Q: What does PBEsol give for BaCaIrGa in R3m, rhombohedral?
A: The enthalpy of formation is -0.41 eV per atom.

Q: What does PBEsol give for Ca6Pb2NF in Fm-3m, cubic?
A: The enthalpy of formation is -1.28 eV per atom.

Task: estimate the LDA result for Nb3CoIr2Al6 in Cmmm (remark: doubtful: it includes the strain energy of another functional's geometry).
Answer: enthalpy of formation -0.59 eV per atom

Q: What does HSE06 give for Ta2NbV3 in R-3m, rhombohedral?
A: The enthalpy of formation is -0.10 eV per atom.

Task: estimate the LDA result for KBO2 in C2/m (remark: doubtful: it includes the strain energy of another functional's geometry).
Answer: enthalpy of formation -2.52 eV per atom
In experiments on KBO2 (R-3c), the formation enthalpy is -994.96 kJ/mol (298 K).

Task: estimate the PBEsol result for Y2Co2RhSi in C2/m.
Answer: enthalpy of formation -0.64 eV per atom

Task: estimate the PBEsol result for PbGe6Si in P3m1, trigonal.
Answer: enthalpy of formation 0.14 eV per atom

Task: estimate the MACE-MPA-0 (machine-learned potential) result for ScNi5Al4 in P4/mmm, tetragonal.
Answer: enthalpy of formation -0.61 eV per atom

Q: What does MS-PBEl give for CaFeO4 in I41/a, tetragonal (remark: doubtful: it includes the strain energy of another functional's geometry)?
A: The enthalpy of formation is -1.59 eV per atom.

Q: What does PBEsol give for TiMoSi4 in P4/mmm?
A: The enthalpy of formation is -0.56 eV per atom.

Q: What does rev-vdW-DF2 give for Sc4SSeTe4 in Pm, monoclinic (remark: doubtful: it includes the strain energy of another functional's geometry)?
A: The enthalpy of formation is -1.39 eV per atom.

Task: estimate the HSE06 result for LiInSe2 in P-4m2, tetragonal.
Answer: enthalpy of formation -1.01 eV per atom

Task: estimate the vdW-DF3-opt1 result for KRbNa2ZrS3Se in Cm, monoclinic.
Answer: enthalpy of formation -1.38 eV per atom

Task: estimate the r2SCAN+D3(BJ) result for Zr3S5Te in P3m1, trigonal.
Answer: enthalpy of formation -1.74 eV per atom

Task: estimate the r2SCAN+rVV10 result for Ta8Co3C in P422.
Answer: enthalpy of formation -0.15 eV per atom

Q: What does r2SCAN+rVV10+SOC give for In4AlP4Sb in R3m?
A: The enthalpy of formation is -0.33 eV per atom.

Q: What does HSE06 give for RbLi2ScSb2 in P-3m1, trigonal?
A: The enthalpy of formation is -0.80 eV per atom.

Task: estimate the HSE06 result for SrRhO6I in P312, trigonal.
Answer: enthalpy of formation -1.22 eV per atom

Q: What does optB88-vdW give for ordered In0.4Ga0.6Sb in I-4m2, tetragonal (remark: doubtful: it includes the strain energy of another functional's geometry)?
A: The enthalpy of formation is -0.10 eV per atom.

Task: estimate the PBEsol result for RbK3Zn2Se4 in Cm.
Answer: enthalpy of formation -1.02 eV per atom

Task: estimate the HSE06 result for SrCdZn2In in Imm2, orthorhombic.
Answer: enthalpy of formation -0.25 eV per atom

Task: estimate the LDA result for TaPt2S3Se3 in P3m1 (remark: doubtful: it includes the strain energy of another functional's geometry).
Answer: enthalpy of formation -0.58 eV per atom

Task: estimate the AM05 result for GaSbNP in P3m1, trigonal (remark: doubtful: it includes the strain energy of another functional's geometry).
Answer: enthalpy of formation 0.16 eV per atom

Task: estimate the LDA result for Nb2Co2GaBi in I-42d, tetragonal (remark: doubtful: it includes the strain energy of another functional's geometry).
Answer: enthalpy of formation -0.29 eV per atom